DFT results

compound	space group	theory	remark	result
Eu2Ru2O7	Fd-3m	r2SCAN	the magnetic order is undecided	largest atom-resolved magnetic moment 6.07 μ_B; Js 1.04 T; magnitude of the spin polarization at the Fermi level 64 %
B₂Co₆Ge	Immm, orthorhombic	r2SCAN	-	largest atom-resolved magnetic moment 1.36 μ_B; Js 0.98 T; magnitude of the spin polarization at the Fermi level 41 %; energy by which FM order is favored over the best competing order 14 meV per magnetic atom